Simulation summary

rhombohedral O12 Sc6 Te1 (R-3), element: O by GIPAW in r²SCAN-L, on the structure from r²SCAN -> average ¹⁷O NMR shift δ 358 ppm, largest ¹⁷O shielding span Ω 154 ppm